tetragonal Zr8Rh (I4/mmm), on the lattice of Nb8Rh / rVV10 / mean density of states in a window of roughly ±0.2 eV centred on EF: 1.248 states/eV per atom
tetragonal TiZnGa2 (P4/mmm) / optB86b-vdW / mean density of states in a window of roughly ±0.2 eV centred on EF: 0.293 states/eV per atom / average Fermi velocity: 6.532 10⁵ m/s
orthorhombic BaPdSn2 (Cmcm) / DFT (PBEsol) / mean density of states in a window of roughly ±0.2 eV centred on EF: 0.350 states/eV per atom
orthorhombic iron diboride (Pmmn) / DFT (PBEsol) / mean density of states in a window of roughly ±0.2 eV centred on EF: 0.292 states/eV per atom
hexagonal yttrium monotelluride (P6_3/mmc) / SCAN (remark: doubtful) / mean density of states in a window of roughly ±0.2 eV centred on EF: 0.425 states/eV per atom
Ni2Cu7 (P-31m) / DFT (r2SCAN) / mean density of states in a window of roughly ±0.2 eV centred on EF: 0.497 states/eV per atom / VRH shear modulus G: 66.09 GPa / Hill-averaged Young's modulus: 176.5 GPa / elastic stiffness c11: 297.2 GPa / elastic stiffness c12: 134.4 GPa / elastic stiffness c13: 107.3 GPa
WTiSi3C5 (P3m1) / LAK / mean density of states in a window of roughly ±0.2 eV centred on EF: 0.303 states/eV per atom
hexagonal Zr4SnC2Se (P-6m2), -2.25% biaxial strain in the (0001) plane / HSE03 / mean density of states in a window of roughly ±0.2 eV centred on EF: 0.307 states/eV per atom